Computed values

DFT (LDA) predicts that Pb2Mg2As2O8ClF in C2 (remark: doubtful: it includes the strain energy of another functional's geometry) has an E_mix (ref. PbMgAsO4F and PbMgAsO4Cl, both C2/c) of 11.09 meV atom⁻¹.